We ran r2SCAN+rVV10 on K₅NaHg₃PbSn₂ (#12) and found that its crystallographic density D_x is 5.19 g cm⁻³, its signed distance to the hull of all other phases (positive above) is 38 meV atom⁻¹, its crystal binding energy relative to isolated atoms is 1.77 eV per atom and its N(E_F) is 0.04 per eV per atom.

When the lithium iron oxide Li₂FeO₃ (#14) is calculated with r2SCAN+U, the K_0 is 108 GPa.

When ScOsO4 (P21212) is calculated with r2SCAN meta-GGA, the crystallographic density D_x is 7.35 g cm⁻³, the signed distance to the hull of all other phases (positive above) is 17 meV atom⁻¹ and the crystal binding energy relative to isolated atoms is 6.16 eV per atom.

When ZrPt3 (R-3m) is calculated with r2SCAN meta-GGA, the formation energy is -1.1 eV per atom. Experiment gives ZrPt3 (P63/mmc) a formation enthalpy of -552 kJ/mol (298 K).

When the copper molybdenum oxide Cu₂MoO₅ (#12) is calculated with r2SCAN meta-GGA, the formation energy is -1.4 eV per atom.

When Zr5O3 (C2) is calculated with r2SCAN meta-GGA, the crystallographic density D_x is 6.66 g cm⁻³, the signed distance to the hull of all other phases (positive above) is 22 meV atom⁻¹, the crystal binding energy relative to isolated atoms is 6.81 eV per atom and the N(E_F) is 0.26 per eV per atom.

When Bi2Ni2S5 (P21/m) is calculated with r2SCAN+rVV10, the largest atom-resolved magnetic moment is 1.27 μB, the magnetisation μ_0M is 0.00 T and the magnitude of the spin polarisation of the Fermi-level density of states is 0.00 %.

We ran derived from r2SCAN and from AFQMC on cohesion (with the RPA's size correction) on AlB₄O₆N (#216) and found that its E_coh/V (AFQMC) is 0.895 eV/Å³.

When ErYO2(SeO4) (I41/a) is calculated with r2SCAN+rVV10, the formation energy is -2.6 eV per atom.

When the strontium calcium gold arsenide SrCaAu₂As₂ (#58) is calculated with r2SCAN+rVV10, the crystallographic density D_x is 8.01 g cm⁻³, the signed distance to the hull of all other phases (positive above) is 10 meV atom⁻¹, the crystal binding energy relative to isolated atoms is 3.99 eV per atom and the N(E_F) is 0.03 per eV per atom.

When ZnSc2S4 (Pnma) is calculated with r2SCAN meta-GGA, the formation energy is -1.8 eV per atom.

We ran r2SCAN meta-GGA on VZnC (I4/mmm) and found that its crystallographic density D_x is 5.94 g cm⁻³, its signed distance to the hull of all other phases (positive above) is 198 meV atom⁻¹, its crystal binding energy relative to isolated atoms is 4.79 eV per atom and its N(E_F) is 0.23 per eV per atom.

When α-TeO2 (P41212) is calculated with r2SCAN meta-GGA, the modulus of rigidity (G) is 20 GPa and the Young's modulus E is 52 GPa. Experiment gives TeO2 (P41212) a shear modulus of 20.42 GPa (tetragonal, 293 K, Hill average from single-crystal constants, ultrasonic pulse) and a Young's modulus of 45 GPa.

We ran r2SCAN+U on the cobalt platinum gallium oxide CoPtGa₂O₆ (#58) and found that its calculated lowest direct bandgap is 1.66 eV.

We ran r2SCAN meta-GGA on the aluminum titanium nitride AlTiN₂ (#166) and found that its volume per atom is 9 Å³ per atom.

We ran r2SCAN+rVV10 on Fr2SrCdAt6 (P21/c) and found that its crystallographic density D_x is 6.71 g cm⁻³ and its signed distance to the hull of all other phases (positive above) is 7 meV atom⁻¹.

When G-La₂Si₂O₇ is calculated with HSE06 hybrid DFT, the formation energy is -3.4 eV per atom.

When PbMg2O4 (Pmma) is calculated with r2SCAN meta-GGA, the modulus of rigidity (G) is 53 GPa and the Young's modulus E is 142 GPa.

When the zinc scandium oxide ZnScO₂ (#10) is calculated with r2SCAN meta-GGA, the crystallographic density D_x is 3.85 g cm⁻³ and the crystal binding energy relative to isolated atoms is 5.37 eV per atom.

When KCuMoO₄(OH) (#62) is calculated with HSE06 hybrid DFT, the calculated lowest direct bandgap is 4.04 eV.

When Co₂Pd₂Zn₉ intermetallic (#217) (double counting: fixed, bands: r2scan, kelvin: 600) is calculated with r2SCAN+DMFT at 600 K with a fixed double counting, paramagnetic, the energy gap from paramagnetic DMFT is 0.0 eV, the largest dynamically screened local magnetic moment along a single axis in the paramagnetic phase (DMFT) is 0.53 μB and the largest instantaneous local magnetic moment along one axis from DMFT is 1.45 μB.

When the gadolinium indium oxide GdIn₃O₆ (#5) is calculated with r2SCAN meta-GGA, the calculated lowest direct bandgap is 2.02 eV.

When the chromium vanadium fluoride CrVF₇ (#14) is calculated with r2SCAN+U+rVV10, the crystallographic density D_x is 3.73 g cm⁻³ and the signed distance to the hull of all other phases (positive above) is 8 meV atom⁻¹.

We ran r2SCAN meta-GGA on the lanthanum iron oxide LaFe₃O₆ (#5) and found that its formation energy is -2.1 eV per atom.

We ran r2SCAN meta-GGA on the iron tin nitride FeSnN₂ (#33) and found that its crystallographic density D_x is 6.20 g cm⁻³, its signed distance to the hull of all other phases (positive above) is 223 meV atom⁻¹, its crystal binding energy relative to isolated atoms is 4.23 eV per atom and its N(E_F) is 0.28 per eV per atom.

When the copper gallium oxide Cu₃GaO₆ (#12) is calculated with r2SCAN+rVV10, the volume per atom is 10 Å³ per atom.

When AuGaSiO₅ (#62) is calculated with r2SCAN meta-GGA, the crystallographic density D_x is 5.67 g cm⁻³, the signed distance to the hull of all other phases (positive above) is 115 meV atom⁻¹ and the crystal binding energy relative to isolated atoms is 4.86 eV per atom.

When the zirconium niobium molybdenum nitride ZrNbMoN₂ (#129) is calculated with r2SCAN meta-GGA, the formation energy is -1.3 eV per atom.

When V3Rh5 (Amm2) is calculated with r2SCAN meta-GGA, the formation energy is -0.4 eV per atom.

We ran r2SCAN meta-GGA on La₃Th₄Ga₃ intermetallic (#186) and found that its volume per atom is 30 Å³ per atom.

When the (331) surface plane of Mn₂CuIn intermetallic (#216) is calculated with r2SCAN meta-GGA, the surface energy is 1.3 J/m².

We ran r2SCAN meta-GGA on the hafnium molybdenum oxide HfMo₂O₅ (#2) and found that its crystallographic density D_x is 7.40 g cm⁻³, its signed distance to the hull of all other phases (positive above) is 179 meV atom⁻¹ and its crystal binding energy relative to isolated atoms is 6.41 eV per atom.